Arsenic incorporated on the tellurium sublattice (site 1 of 2) in Cd2Hg2SeTe3 in Pmm2 (1 of 12 replaced) was studied in HSE, where its computed largest energy gap near the Fermi level equals 0.523 eV and its computed energy gap between occupied and unoccupied states equals 0.000 eV. Within HSEsol, Te substituting for Se (site 1 of 2) in Cd4SSe3 in Pmn21 (1 in 12) is found to have a computed largest energy gap near the Fermi level of 1.517 eV and a computed energy gap between occupied and unoccupied states of 1.517 eV. Within r²SCAN, tellurium incorporated on the sulfur sublattice in Na5Co2S4Br in Imm2 (1 of 12 replaced) is found to have a computed largest energy gap near the Fermi level of 1.560 eV and a computed energy gap between occupied and unoccupied states of 1.560 eV. Fr2PdBr6 in Fm-3m was studied in HSE, where its computed largest energy gap near the Fermi level equals 1.744 eV and its computed energy gap between occupied and unoccupied states equals 1.744 eV. Within PBE0, Cd6ZnS2Se5 in R3m is found to have a computed largest energy gap near the Fermi level of 2.242 eV and a computed energy gap between occupied and unoccupied states of 2.242 eV. Tin incorporated on the gallium sublattice in Mg2AgGaTe4 in I-42m (1 of 4 replaced) was studied in r²SCAN, where its computed largest energy gap near the Fermi level equals 0.852 eV and its computed energy gap between occupied and unoccupied states equals 0.000 eV. Within GGA-PBEsol, a neutral Sc-on-In antisite (site 2 of 2) in Sc5In2AlN8 in P2/m (32-atom cell) is found to have a computed largest energy gap near the Fermi level of 0.888 eV and a computed energy gap between occupied and unoccupied states of 0.888 eV. Neutral interstitial phosphorus in CsTaP2O8 in C2/m (48 atoms per supercell) was studied in r2SCAN+D3(BJ)-ATM, where its computed largest energy gap near the Fermi level equals 1.470 eV and its computed energy gap between occupied and unoccupied states equals 1.285 eV. In the lab, undoped HfSe3 (ZrSe3 type, P21/m) shows an optical gap of 1.02 eV (diffuse reflectance spectroscopy). Platinum incorporated on the selenium sublattice (site 1 of 3) in HfSe3 in P2_1/m (1 of 24 replaced) was studied in BEEF-vdW, where its computed largest energy gap near the Fermi level equals 0.333 eV and its computed energy gap between occupied and unoccupied states equals 0.333 eV. dreyerite (BiVO4) was studied in r2SCANh, where its computed largest energy gap near the Fermi level equals 3.707 eV and its computed energy gap between occupied and unoccupied states equals 3.707 eV. Mg3S2Se in Cc was studied in DD-RSH-CAM, where its computed largest energy gap near the Fermi level equals 5.009 eV and its computed energy gap between occupied and unoccupied states equals 5.009 eV. Experiment gives undoped KNiF3 (cubic perovskite, Pm-3m) a band gap of 6.2 eV (approximate value). Within DFT-LDA, strontium incorporated on the potassium sublattice in cubic perovskite KNiF3 (1 of 6 replaced) is found to have a computed largest energy gap near the Fermi level of 0.792 eV and a computed energy gap between occupied and unoccupied states of 0.000 eV.